First-principles data

Q: What does MACE-MPA-0 (machine-learned potential) give for InGa2N2Sb [Cm]?
A: The atomic volume is 20 Å3/atom.

Q: What does DFT-r2SCAN give for CGeSi₂ [#31] (-1.2% uniaxial strain along [010])?
A: The atomic volume is 15 Å3/atom.

Task: estimate the SevenNet-l3i5 (machine-learned potential) result for AgGaZr₆ [#200].
Answer: atomic volume 21 Å3/atom

Task: estimate the DFT (LDA) result for Lu3C [Immm].
Answer: atomic volume 21 Å3/atom

Q: What does DFT-PBEsol give for HgIn2Se2Te2 [C2]?
A: The atomic volume is 31 Å3/atom.

Q: What does MACE-MPA-0 (machine-learned potential) give for AgCuGa₂O₄ [#187] (at 4.5 GPa)?
A: The atomic volume is 12 Å3/atom.

Q: What does DFT-PBEsol give for Al₈HfTi₃ [#156]?
A: The atomic volume is 16 Å3/atom.

Q: What does DFT-r2SCAN give for AsIn₂LiTe₂ [#119]?
A: The atomic volume is 31 Å3/atom.